Simulation summary

Ca3In2N2Zr3 [P-4m2, #115] was studied in PET-MAD-S 1.6 (machine-learned potential), where its volume equals 20.3 Å³/atom.

Within GW (G₀W₀@LDA), AlN2Sc [P4/mmm, #123] ((100) plane strained biaxially by -2.4%) is found to have a theoretical smallest direct gap of 1.431 eV.

GeSiO4 [Cmmm] (-2.4% uniaxial strain along [001]) was studied in HSE06@PBE, where its theoretical band gap equals 5.32 eV.

Within PBE, MnFePtNi9 [P4mm] (-1.6% biaxial strain in the (110) plane) is found to have a density of states within about 0.4 eV of the Fermi level of 1.103 states/eV per atom, a spin polarisation near the Fermi level of -34.13 % and a largest spin moment on one atom of 3.177 μB.

Within PBE, NbSe5Ta [Cm, #8] (uniaxially strained by -1.5% along [001]) is found to have a lattice constant a of 10.15 Å, a lattice constant b of 8.634 Å, a lattice constant c of 6.592 Å, a density of 5.056 g/cm³, a mean distance to the nearest neighbour of 2.401 Å and a shortest distance from Ta to its first shell of neighbours of 2.357 Å.

Within PBE0@PBE, SnGeO4 [P321] (at 1 GPa) is found to have a theoretical smallest direct gap of 4.709 eV.

Within PBE, CdZn3O4 [Cm] (+2.25% biaxial strain in the (001) plane) is found to have a lattice constant a of 11.13 Å, a lattice constant b of 6.903 Å, a lattice constant c of 7.962 Å, a density of 5.635 g/cm³, a mean distance to the nearest neighbour of 2.041 Å and a shortest distance from Zn to its first shell of neighbours of 1.996 Å.

Pb3S2Se [I4/mmm, #139] was studied in LDA (remark: doubtful: the gap is so narrow that the bands may be crossed or inverted), where its theoretical band gap equals 0.14 eV.